Within LDA, tetragonal WMgO₄ (I4₁/a) (remark: doubtful: the cell is unstable against strain in DFT) is found to have a C11 of 163.4 GPa, a C12 of 109.3 GPa, a C13 of 85.35 GPa, a C33 of 161.8 GPa and a C44 of 6.95 GPa.

tetragonal ZrScTe (P4/nmm) was studied in MACE-MPA-0 (machine-learned potential), where its C11 equals 90.71 GPa, its C12 equals 102.6 GPa, its C13 equals 59.33 GPa, its C33 equals 141.9 GPa and its C44 equals 25.59 GPa.

trigonal Sc₂La₄O₉ (P3m1) was studied in PBEsol (remark: doubtful: the cell is unstable against strain in DFT), where its C11 equals 187.1 GPa, its C12 equals 159.5 GPa, its C13 equals 88.78 GPa, its C33 equals 148.1 GPa and its C44 equals 59.60 GPa.

Within PET-OMat-S (machine-learned potential), Ta4ZrRh (P4/mmm) is found to have a C11 of 187.4 GPa, a C12 of 197.7 GPa, a C13 of 134.2 GPa, a C33 of 200.3 GPa and a C44 of 60.34 GPa.

Within PET-OMat-S (machine-learned potential), rhombohedral InB₃N₃P (R3m) (remark: doubtful: the cell is unstable against strain in DFT) is found to have a C11 of 170.9 GPa, a C12 of 246.0 GPa, a C13 of 92.74 GPa, a C33 of 516.9 GPa and a C44 of 71.14 GPa.

Within PET-OMAD-S (machine-learned potential), trigonal Cu₃YAs₂ (P3̄m1) is found to have a C11 of 189.6 GPa, a C12 of 84.66 GPa, a C13 of 58.60 GPa, a C33 of 147.1 GPa and a C44 of 6.64 GPa.

tetragonal PtScY (P4/nmm) was studied in PBEsol (remark: doubtful: the cell is unstable against strain in DFT), where its C11 equals 92.36 GPa, its C12 equals 84.58 GPa, its C13 equals 77.30 GPa, its C33 equals 144.1 GPa and its C44 equals -21.14 GPa.

Within PET-OMAD-S (machine-learned potential), tetragonal ZnAu₂Cd₃ (P4/mmm) is found to have a C11 of 89.33 GPa, a C12 of 92.46 GPa, a C13 of 89.34 GPa, a C33 of 148.3 GPa and a C44 of 37.57 GPa.

Within PBEsol, rhombohedral PtPb₃S₇Te (R3m) is found to have a C11 of 52.47 GPa, a C12 of 26.60 GPa, a C13 of 18.18 GPa, a C33 of 32.80 GPa and a C44 of -0.27 GPa.

Within LDA, cubic VRb₃Se₄ (I4̄3m) (remark: doubtful: the cell is unstable against strain in DFT) is found to have a C11 of 44.99 GPa, a C12 of 6.79 GPa and a C44 of -6.84 GPa.

Within BEEF-vdW, cubic GaIn₃ (Pm3̄m) (remark: doubtful: the cell is unstable against strain in DFT) is found to have a C11 of 28.45 GPa, a C12 of 32.31 GPa and a C44 of 6.90 GPa.

Within MACE-MPA-0 (machine-learned potential), rhombohedral MgRbAs₃O₆ (R3) is found to have a C11 of 12.17 GPa, a C12 of 4.27 GPa, a C13 of 4.71 GPa, a C33 of 55.88 GPa and a C44 of 1.56 GPa.